DFT results

Compound, System, Theory, Result
gaseous XeF2, name: xenon difluoride, ωB97M-V//ωB97X-D3(BJ), ΔE for cation relaxation from the neutral equilibrium structure -0.30 eV; energy change on structural relaxation of the anion after vertical electron attachment -1.94 eV
gaseous MoHF5, name: pentafluorohydridomolybdenum, ωB97M-V//ωB97X-D3(BJ), cation relaxation energy (E_rearranged − E_neutral geometry) -5.12 eV; energy change on structural relaxation of the anion after vertical electron attachment -0.66 eV
gaseous In(OH)2, name: dihydroxoindium, ωB97M-V//ωB97X-D3(BJ), ΔE for cation relaxation from the neutral equilibrium structure -0.95 eV; energy change on structural relaxation of the anion after vertical electron attachment -0.47 eV
gaseous InCl2Br, name: bromodichloroindium, ωB97M-V//ωB97X-D3(BJ), ΔE for cation relaxation from the neutral equilibrium structure -0.60 eV; energy change on structural relaxation of the anion after vertical electron attachment -1.29 eV
gaseous ZrCl3, name: zirconium trichloride, ωB97M-V//ωB97X-D3(BJ), ΔE for cation relaxation from the neutral equilibrium structure -0.22 eV
gaseous MeSO3H, name: methanesulfonic acid, ωB97M-V//ωB97X-D3(BJ), ΔE for cation relaxation from the neutral equilibrium structure -0.80 eV
gaseous SiMeCl2, name: dichloro(methyl)silicon, ωB97M-V//ωB97X-D3(BJ), ΔE for cation relaxation from the neutral equilibrium structure -1.21 eV; energy change on structural relaxation of the anion after vertical electron attachment -0.90 eV
gaseous PBr, name: phosphorus monobromide, ωB97M-V//ωB97X-D3(BJ), ΔE for cation relaxation from the neutral equilibrium structure -0.16 eV; energy change on structural relaxation of the anion after vertical electron attachment -0.14 eV
gaseous InH2(NHMe), name: dihydrido(methylamido)indium, ωB97M-V//ωB97X-D3(BJ), ΔE for cation relaxation from the neutral equilibrium structure -0.54 eV
gaseous BHBr2, name: dibromoborane, ωB97M-V//ωB97X-D3(BJ), ΔE for cation relaxation from the neutral equilibrium structure -0.40 eV; energy change on structural relaxation of the anion after vertical electron attachment -0.35 eV
gaseous MoH2Cl3, name: trichlorodihydridomolybdenum, ωB97M-V//ωB97X-D3(BJ), cation relaxation energy (E_rearranged − E_neutral geometry) -0.75 eV
gaseous SiF2(OSiH3), name: difluoro(siloxo)silicon, ωB97M-V//ωB97X-D3(BJ), ΔE for cation relaxation from the neutral equilibrium structure -1.75 eV; energy change on structural relaxation of the anion after vertical electron attachment -0.90 eV
gaseous WCl5(NCMe), name: (acetonitrile)pentachlorotungsten, ωB97M-V//ωB97X-D3(BJ), ΔE for cation relaxation from the neutral equilibrium structure -0.21 eV; energy change on structural relaxation of the anion after vertical electron attachment -0.37 eV
gaseous c-C4H8, name: cyclobutane, ωB97M-V//ωB97X-D3(BJ), ΔE for cation relaxation from the neutral equilibrium structure -1.13 eV
gaseous Ti(OiPr)3, name: triisopropoxotitanium, ωB97M-V//ωB97X-D3(BJ), ΔE for cation relaxation from the neutral equilibrium structure -0.42 eV
gaseous CF3, name: trifluoromethyl radical, ωB97M-V//ωB97X-D3(BJ), ΔE for cation relaxation from the neutral equilibrium structure -2.11 eV; energy change on structural relaxation of the anion after vertical electron attachment -1.20 eV